Computed values

Within ωB97X-V, the transition state of the gas-phase ligand exchange W((CH3)3CN)2(N(CH3)2)2 + AlH3 → WH((CH3)3CN)2(N(CH3)2) + AlH2(N(CH3)2) (singlet path, step 2 of 2) is found to have an abs(ν_imag) of 287 cm^-1, a length of the additional W-Al bond between the two reactants of 2.81 Å, an order of the additional tungsten-aluminum bond between the two reacting species from Mayer analysis of 0.21, a length of the additional N-Al bond between the two reactants of 2.57 Å, an order of the additional nitrogen-aluminum bond between the two reacting species from Mayer analysis of 0.25 and a net charge of the first reactant fragment from Hirshfeld population analysis of 0.08 e.
Within hybrid DFT (HSE06), an In–Cr defect pair (In_Si–Cr_i) in diamond cubic Si (charge 0, spin 5/2, about C3v symmetry, nucleus: Si with 3 Si at 2.33 to 2.37 Å, 1 In at 2.60 Å and 1 Cr at 2.81 Å, 2.81 Å from the atom with the most spin, mean of 3 alike) is found to have an atomic spin population (Voronoi partitioning) of 0.047 electrons, a p-projected spin magnetization within the atom's PAW sphere of 0.007 electrons and an integrated d spin density inside the atomic PAW sphere of 0.003 electrons.
CH3CH2C* → CH3CHC* + H* on the Al-terminated Ni2Al3(10-11) surface was studied in harmonic transition-state theory on rev-vdW-DF2 (remark: this method missed its lab check on barriers), where its decadic logarithm of the forward rate coefficient in s⁻¹ at 200 °C equals 2.7, its decadic logarithm of the forward rate coefficient in s⁻¹ at 300 °C equals 4.5, its decadic logarithm of the forward rate coefficient in s⁻¹ at 400 °C equals 5.8 and its log10 kb (s⁻¹ per site, unit coverages) at 300 °C equals 6.1.
The O atom (of those within 4 Å) whose 1s level changes most at an O vacancy (charge 0) in amorphous In-Ga-Zn oxide (In:Ga:Zn = 2:1:2) was studied in LAK with a full core hole on r2SCAN geometries (remark: such values missed their lab check; a learned potential made the glass; some sites may ionize in a larger cell; some sites include a lasting rearrangement of the glass), where its mean O K-edge onset energy of the 3 sites coordinated by 1 In and 2 Ga (at a cross section of 0.25 Mb, 1 eV broadening, aligned to the experimental ZnO peak) equals 531.96 eV, its center of gravity of the O K-edge absorption from 528 to 548 eV (mean of 27 sites, 1 eV broadening, energy scale calibrated to the measured ZnO peak) equals 538.53 eV, its O K-edge absorption centroid (528–548 eV, 1 eV broadening, calibrated to the measured ZnO peak, minimum over 27 sites) equals 538.08 eV, its normalized first moment of the O K-edge XAS over 528–548 eV (1 eV broadening, energy axis aligned to the experimental ZnO peak, highest of 27 sites) equals 539.14 eV and its 1-standard-deviation spread in the center of gravity of the O K-edge absorption spectrum over 27 sites equals 0.30 eV.
Within HISS, an H interstitial near the Al2O3/Al0.25Ga0.75N(0001) interface (4.6 Å into the amorphous Al2O3 from interface 2, the N face, (000-1), of Al0.25Ga0.75N against Al2O3, bonded to 1 O at charge +1, bonded to 2 Al at charge -1) (remark: one site in one model; a metastable level in HSE06; the same calculation in HSE06 missed its lab check) is found to have a defect transition level (0/-1) above EV of Al0.25Ga0.75N of 1.86 eV.
Within binary-encounter-Bethe (BEB) theory on G0W0 levels//ωB97X-D3(BJ), gaseous RhCp(CO)(NMe3) (name: carbonyl(cyclopentadienyl)(trimethylamine)rhodium) (remark: not checked against measurements) is found to have a 50 eV total electron ionisation (EI) cross-section of 33.7 Å², a 70 eV total electron ionisation (EI) cross-section of 35.5 Å², a 100 eV total electron ionisation (EI) cross-section of 34.6 Å², a 200 eV total electron ionisation (EI) cross-section of 27.6 Å², a 500 eV total electron ionisation (EI) cross-section of 16.3 Å² and a 1000 eV total electron ionisation (EI) cross-section of 9.90 Å².
a single NO molecule on a pristine freestanding hexagonal SiO2 bilayer (in its well within the opening) was studied in r2SCAN+rVV10, where its aperture widening (mean in-plane retreat of the nearest O atoms from the guest) equals 0.01 Å and its aperture widening (mean in-plane retreat of the nearest Si atoms from the guest) equals 0.00 Å.
Within binary-encounter-Bethe (BEB) theory on Hartree-Fock orbitals with an ωB97M-V threshold, gaseous SbF2Br (name: bromodifluoroantimony) (remark: this method missed its lab check) is found to have a peak total electron-impact ionisation cross-section of 8.83 Å².
Within r2SCAN ΔSCF on HSE06 geometries, a Hf atom (bonded to 6 O at 1.98 to 2.28 Å; 3.4 Å from the defect's centre; 3.6 Å into the amorphous HfO2 from the SiO2/HfO2 interface nearest the channel's lower face) at an O vacancy (charge +2; 4.8 Å into the amorphous HfO2 from the SiO2/HfO2 interface nearest the channel's upper face) in a stack of HfO2/SiO2 (IL)/Si(110) (remark: atoms' shifts narrowly missed their lab check; one small model of the interface; includes a wider rearrangement of the stack; without the defect, a final state kept from drawing electrons into an empty level; a final state kept from drawing electrons into an empty level; the frozen core made Hf's shifts 21% too large in test molecules) is found to have a Hf 4f binding energy shift with respect to the same atom without the defect of 0.73 eV.
Ru in an interstitial position (Ru_i) in orthorhombic ordered Mg0.5Zn0.5O (Pmc2_1) (an ordered alloy) was studied in r2SCAN with HSE06 band edges (remark: a lower state may be missing; less sure for a partly filled d or f shell; an unsure finite-size correction; the host's gap may be too narrow), where its (+3/+4) CTL above the VBM equals 0.47 eV, its (+3/+4) CTL below the CBM equals 3.40 eV, its (+2/+3) CTL above the VBM equals 1.17 eV and its (+2/+3) CTL below the CBM equals 2.70 eV.
Hf0.75Zr0.25O2:Ti (Pca2₁, Ti on 6.25% of cation sites) (stress-free, one quasi-random Hf23Zr7Ti2O64 cell, single domain, axis 1 the long one and 3 along the polarization as counted from fluorite) was studied in hybrid DFT (HSE06) (remark: not checked against measurements), where its elastic stiffness coefficient c11 (Voigt notation) equals 292 GPa, its elastic stiffness coefficient c22 (Voigt notation) equals 397 GPa, its elastic stiffness coefficient c33 (Voigt notation) equals 391 GPa, its elastic stiffness coefficient c23 (Voigt notation) equals 115 GPa, its elastic stiffness coefficient c13 (Voigt notation) equals 66 GPa and its elastic stiffness coefficient c12 (Voigt notation) equals 102 GPa.
an isolated slab with 6 metal-atom layers built from bulk P21/c Hf0.5Zr0.5O2 in the (001) orientation (Hf and Zr in alternate planes, 2×1 cell, bare, doped with 2 Y for Hf and 1 O vacancy per 53 Å² cell, dopants in the second cation layer at the face with the lower vacuum level before doping) was studied in LDA on r2SCAN+rVV10 geometries (remark: not checked against measurements), where its energy of solution of cubic bixbyite Y2O3 with formation of monoclinic HfO2 equals 0.376 eV per Y and its vacuum-level offset relative to its undoped value (high-E_vac face minus low-E_vac face, labelled prior to doping) equals -0.56 eV.
a Ge dangling bond bonded to two Si atoms and one Ge atom near the interface between SiO2 and fully relaxed Si0.5Ge0.5(001) (1.4 Å into the Si0.5Ge0.5 from interface 1, total charge 0, reaction: Ge• + HF → Ge-F + H) was studied in r2SCAN + transition-state theory with a kT/h prefactor (remark: one path at one site in one model; the released atom ends up bonded, not free; not checked against measurements), where its log10(k_forward [s⁻¹]), ZPE included, at 125 °C equals -6.2, its log10(k_forward [s⁻¹]), ZPE included, at 400 °C equals 1.8, its decadic logarithm of the ZPVE-corrected rate constant of the reverse reaction in s⁻¹ at 125 °C equals -0.9 and its decadic logarithm of the ZPVE-corrected rate constant of the reverse reaction in s⁻¹ at 400 °C equals 5.0.
Within DD-PBE0 on HSE06 geometries, a F–N defect pair (F_O–N_O) in monoclinic ZrO2 (P2_1/c) (charge -1, spin 1/2, on the O site with 4 Zr at a mean 2.21 Å and the O site with 3 Zr at a mean 2.09 Å, about C1 symmetry, nucleus: N with 4 Zr at 2.11 to 2.22 Å, part of the defect, 4.58 Å from the atom with the most spin) is found to have a ¹⁴N Fermi contact hyperfine constant of 0.12 MHz, a dipolar hyperfine coupling T of ¹⁴N (A∥ = A_iso + 2T) of 0.07 MHz, a ¹⁴N nuclear quadrupole coupling constant of 0.42 MHz and an atomic spin population (Voronoi partitioning) of 0.001 electrons.
N2H4 adsorbed on hydroxylated m-HfO2(001), 7.6 bridging OH nm⁻² (coverage 0.95 per nm², intact) was studied in r2SCAN+rVV10, where its Bader net charge on the adsorbed molecule or its fragments equals 0.12 e and its vacuum level shift upon adsorption equals -0.98 eV.
An O atom (bonded to 1 In, 1 Ga and 2 Zn; 2.36 Å from the defect) at an O vacancy holding one H (charge -1; as H on metal; the missing O was bonded to 1 In, 1 Ga and 1 Zn; nearest metals Ga at 1.6 Å, Zn at 1.7 Å, In at 2.5 Å, Zn at 3.2 Å and Ga at 3.2 Å) in a-In–Ga–Zn–O with cation ratio In:Ga:Zn = 1:2:1 was studied in DFT (r2SCAN) (remark: not checked against measurements; a learned potential made the glass; metals trap two of the electrons, and in HSE06 such forms are almost never as stable as charge +1; without the cell's charged background, about 0.2 eV higher per unit of positive charge; with the core hole its sign may differ), where its O 1s XPS binding energy shift (initial-state approximation) referenced to the mean of all O sites in the defect-free film equals 0.31 eV and its defect-induced initial-state shift in the O 1s binding energy of the same atom equals 0.13 eV.